eta-Ni3Ti
functional: rev-vdW-DF2
B0: 202 GPa

CdI2-type ZrSe2
functional: HSE06
remark: without LO-TO splitting
highest-frequency Γ mode without LO–TO splitting: 259 cm-1